At the DFT (LDA) level, ordered Ta₀.₅Nb₀.₅Pd₂ (No. 65) (remark: doubtful: it includes the strain energy of another functional's geometry) shows a heat of formation of -0.43 eV atom⁻¹.

At the PET-OMat-S+D3(BJ) (machine-learned potential) level, In₄Ge₄Te₃S (No. 6) shows a heat of formation of -0.21 eV atom⁻¹.